Computed values

The N–Na complex (N<sub>O</sub>–Na<sub>Zn</sub>) in zinc oxide (trigonal C_3v center, charge q = -1) was studied in PBEsol at r²SCAN's lattice, where its interatomic distance d_N–Zn from the defect N, averaged over 3 adjacent Zn atoms equals 1.906 Å. An O atom (bonded to 2 Ga and 1 Zn; 2.85 Å from the defect) at an O vacancy holding two H (charge 0; as two H on metals; the missing O was bonded to 2 Ga and 1 Zn; nearest metals Ga at 1.8 Å, Zn at 2.0 Å, Zn at 3.0 Å, Zn at 3.1 Å and Ga at 3.2 Å) in amorphous oxide of Ga and Zn in the atomic ratio 1:1 was studied in HSE06 on r²SCAN geometries (remark: such values missed their lab check; a learned potential made the glass; includes a lasting rearrangement of the glass), where its C_Q(¹⁷O) equals 4.69 MHz. Ca on Al's site next to Ga on Al's site in wurtzite AlN (space group P63mc) (charge +1, spin 1, about C1 symmetry, nucleus: Al with 4 N at 1.85 to 1.90 Å, 1.9 Å from the atom with the most spin) was studied in hybrid DFT (HSE06) (remark: the isotropic part lacks core polarization), where its ²⁷Al principal hyperfine constant A<sub>ii</sub> (smallest in magnitude) equals -13.3 MHz, its ²⁷Al principal hyperfine constant A<sub>ii</sub> (middle in magnitude) equals -14.4 MHz and its largest-magnitude principal value of the ²⁷Al hyperfine tensor equals -14.8 MHz. Within HSE06-D3(BJ)//r²SCAN+rVV10, the reaction GeH2* → Ge* + H2(g) (elimination from an adsorbed fragment; the group's H leaves with one of its own H atoms) bridging the two atoms of one dimer (Ge and Ge) on H-terminated Ge(001)-(2×1) except at the reaction site (slab model with a 2.56 nm² lateral cell) (remark: not checked against measurements; the surface rearranged as it relaxed) is found to have a forward reaction barrier, E<sub>a</sub>,fwd of 1.13 eV and an activation energy of the reverse reaction starting from the adsorbed products of 0.50 eV.